{"formula": "Ge-centred dangling bond with Si₂Ge back-bonds near the SiO₂/Si₀.₅Ge₀.₅(001) interface with Si₀.₅Ge₀.₅ at its own relaxed lattice constant", "case": "0.5 Å into the Si0.5Ge0.5 from interface 2, total charge -1, reaction: Ge-H → H in one of that atom's back bonds", "xc": "HISS", "remark": "one path at one site in one model; the products have a lower arrangement; the same calculation in HSE06 missed its lab check", "energy of the final state relative to the neutral passivated site alone and an electron at the conduction edge of Si0.5Ge0.5 [eV]": 1.77}